r2SCAN meta-GGA predicts that Au₂Al₂Bi (I4/mmm) has an Al-site V$_{zz}$ of 0.15 ×10²¹ V/m², an EFG asymmetry parameter η at the Al site of 0.00, a magnitude of e²qQ/h at the Al site of 0.515 MHz, a highest-frequency Al NQR line of 0.155 MHz, a Bi-site V$_{zz}$ of -11.3 ×10²¹ V/m² and an EFG asymmetry parameter η at the Bi site of 0.00.